{"compound": "AgHg2GaTe4", "space_group": "I-42m, No. 121", "system": "under biaxial strain of -1.2% in the (001) plane", "method": "BEEF-vdW", "remark": "without LO-TO splitting", "highest-frequency Γ mode without LO–TO splitting [cm-1]": 171}
{"compound": "HgBe3S3Se", "space_group": "R3m, No. 160", "system": "uniaxial [11-20] strain of -1%", "method": "r2SCAN", "average volume per atom [Å^3/atom]": 17.5}
{"compound": "B7NP6", "space_group": "I-4m2, No. 119", "method": "r2SCAN+rVV10", "theoretical minimum direct band gap [eV]": 0.703}
{"compound": "cadmium telluride", "space_group": "P4_2/mnm, No. 136", "experiment": "CdTe (F-43m): band gap = 1.5 eV (bulk)", "method": "GLLB-SC", "theoretical E_gap [eV]": 1.52}
{"compound": "ordered Al0.2Ga0.8As", "space_group": "R3m, No. 160", "method": "PET-OMat-S (machine-learned potential)", "ΔHf [eV atom⁻¹]": -0.36}
{"compound": "BeCdSe2", "space_group": "Cm, No. 8", "method": "mBEEF", "ΔHf [eV atom⁻¹]": -0.72}
{"compound": "TaMoRuPt", "space_group": "Pmmm", "method": "HSE12", "density of electronic states g(E) within roughly 0.2 eV on either side of the Fermi level [states/eV per atom]": 0.465, "average vF [10⁵ m/s]": 8.390}
{"compound": "KCu3O2", "space_group": "P-3m1", "method": "HSE06", "average volume per atom [Å^3/atom]": 19.9}
{"compound": "ScNbCo4", "space_group": "F-43m", "system": "+1% biaxial strain in the (110) plane", "method": "rMS-RPBEl", "density of electronic states g(E) within roughly 0.2 eV on either side of the Fermi level [states/eV per atom]": 1.290, "strain energy [meV/atom]": 2.698, "mean in-plane stress σ∥ (positive = tensile) [GPa]": 3.529}
{"compound": "Bi3AsSe6", "space_group": "R3m", "method": "MACE-MPA-0+D3(BJ) (machine-learned potential)", "bulk elastic modulus [GPa]": 41}
{"compound": "LaAlSeS", "space_group": "Pm, No. 6", "system": "under biaxial strain of -1.6% in the (001) plane", "method": "HSE06", "theoretical minimum direct band gap [eV]": 1.367}
{"compound": "Ge2MnTe4", "space_group": "C2/m, No. 12", "method": "HSE06", "density of electronic states g(E) within roughly 0.4 eV on either side of the Fermi level [states/eV per atom]": 0.303, "spin polarization near the Fermi level [%]": 5.02, "maximum spin magnetic moment on a single atom [Bohr magnetons]": 4.428}
{"compound": "Rb3LaI6", "space_group": "C2/m", "method": "HSE06", "theoretical minimum direct band gap [eV]": 4.549}
{"compound": "MoIrNiZn", "space_group": "I-4m2, No. 119", "method": "LAK", "density of electronic states g(E) within roughly 0.2 eV on either side of the Fermi level [states/eV per atom]": 0.710, "average vF [10⁵ m/s]": 2.825}
{"compound": "BaCoCuP2", "space_group": "I-4m2, No. 119", "method": "HSE06", "lowest zone-center optical phonon frequency (negative if imaginary) [cm-1]": 65.12}
{"compound": "AgAlSiSe4", "space_group": "I-4", "method": "r2SCAN", "density [g/cc]": 4.588, "mean distance to the closest neighbouring atom [angstrom]": 2.361, "lattice constant a [angstrom]": 5.822, "c-axis lattice parameter [angstrom]": 10.23, "average distance between Se and its 3 nearest neighbours [angstrom]": 2.455}
{"compound": "NbW4", "space_group": "I4/m, No. 87", "method": "HSE06", "elastic constant C33 [GPa]": 523.4, "elastic constant C44 [GPa]": 122.7, "isotropic Poisson ratio (VRH)": 0.298, "polycrystalline longitudinal sound velocity [km/s]": 5.328, "polycrystalline shear wave velocity [km/s]": 2.859, "θD from the mean sound velocity [K]": 376.1}
{"compound": "Ba3Lu4O9", "space_group": "R32, No. 155", "method": "SevenNet-0 (machine-learned potential)", "elastic constant C44 [GPa]": 41.71, "isotropic Poisson ratio (VRH)": 0.284, "polycrystalline longitudinal sound velocity [km/s]": 4.773, "polycrystalline shear wave velocity [km/s]": 2.621, "θD from the mean sound velocity [K]": 342.4}
{"compound": "Ca3Mg3Zn2", "space_group": "P-62m, No. 189", "method": "PBEsol+D3", "remark": "doubtful: it includes the strain energy of another functional's geometry", "ΔHf [eV atom⁻¹]": -0.07}
{"compound": "ordered Ga0.75Al0.25P0.25Sb0.75", "space_group": "Cm, No. 8", "method": "r2SCAN", "ΔHf [eV atom⁻¹]": -0.28}
{"compound": "MgLuAlO4", "space_group": "Imma, No. 74", "system": "uniaxial [010] strain of +2%", "method": "r2SCAN", "lowest zone-center optical phonon frequency (negative if imaginary) [cm-1]": 72.35, "one-third of the trace of the high-frequency dielectric tensor": 3.345, "orientationally averaged refractive index in the long-wavelength limit": 1.829}
{"compound": "BeCd3Se2Te2", "space_group": "Fmm2", "method": "HSE06", "remark": "doubtful: it includes the strain energy of another functional's geometry", "enthalpy of mixing ΔH_mix from the P-4m2 end members Be2SeTe and Cd2SeTe [meV/atom]": 21.17}
{"compound": "TiHf4AlC2", "space_group": "P-6m2", "method": "MACE-MPA-0 (machine-learned potential)", "VRH shear modulus G [GPa]": 76.27, "Young's modulus (Voigt–Reuss–Hill average) [GPa]": 194.3, "elastic constant C11 [GPa]": 267.0, "elastic constant C12 [GPa]": 88.41, "elastic constant C13 [GPa]": 79.99, "elastic constant C33 [GPa]": 258.2}
{"compound": "yttrium oxyfluoride", "space_group": "P4/nmm, No. 129", "experiment": "YOF (orthorhombic): refractive index = 1.76 (at 589 nm)", "method": "HSE06+BSE", "n(589 nm) with excitonic effects": 1.929}
{"compound": "germanium(II) oxide", "space_group": "Imm2, No. 44", "system": "under 2 GPa pressure", "method": "r2SCAN+rVV10", "lattice constant a [angstrom]": 2.947, "b [angstrom]": 12.15, "c-axis lattice parameter [angstrom]": 3.880, "density [g/cc]": 4.236, "mean distance to the closest neighbouring atom [angstrom]": 1.932, "minimum first-shell distance around O [angstrom]": 1.932}
{"compound": "ordered CeZnAl2Si0.5Ge0.5", "space_group": "Amm2, No. 38", "method": "PBEsol", "density [g/cc]": 5.611, "mean distance to the closest neighbouring atom [angstrom]": 2.575, "lattice constant a [angstrom]": 5.809, "b [angstrom]": 5.806, "c-axis lattice parameter [angstrom]": 10.88, "⟨d⟩ from the Ce site to its 16 NNs [angstrom]": 3.275}
{"compound": "La2Ag4Zn3In", "space_group": "Amm2, No. 38", "method": "PBEsol", "average volume per atom [Å^3/atom]": 21.2}
{"compound": "CaScZn4", "space_group": "Pmmm, No. 47", "method": "r2SCAN", "lattice constant a [angstrom]": 3.338, "b [angstrom]": 4.393, "c-axis lattice parameter [angstrom]": 7.691, "density [g/cc]": 5.102, "mean distance to the closest neighbouring atom [angstrom]": 2.671, "minimum first-shell distance around Ca [angstrom]": 3.077}
{"compound": "SrSe2", "space_group": "C2/c, No. 15", "method": "HSE06", "theoretical E_gap [eV]": 1.49}
{"compound": "Cu3Au2Sn", "space_group": "C2/m, No. 12", "system": "under biaxial strain of -2% in the (010) plane", "method": "r2SCAN", "average volume per atom [Å^3/atom]": 15.5}
{"compound": "AgCd2InS4", "space_group": "I-42m, No. 121", "system": "under biaxial strain of -4.5% in the (001) plane", "method": "LDA", "lowest zone-center optical phonon frequency (negative if imaginary) [cm-1]": 38.18}
{"compound": "SiBiS3", "space_group": "P-31m, No. 162", "method": "HSE06+D3", "remark": "without LO-TO splitting", "highest-frequency Γ mode without LO–TO splitting [cm-1]": 599}